| crystal | symmetry | case | functional | remark | effective activation energy at 300 °C of diffusion by the W antisite-vacancy pair, formation plus migration (in the basal plane) [eV] | effective activation energy at 300 °C of diffusion by the divacancy, formation plus migration (in the basal plane) [eV] |
|---|---|---|---|---|---|---|
| Al₅W | P6₃22, no. 182 | W-rich by 0.2 at.% | PBEsol + dilute-defect thermodynamics | the same calculation in r2SCAN missed its lab check on diffusion in compounds; a lower path may exist | 2.82 | 7.89 |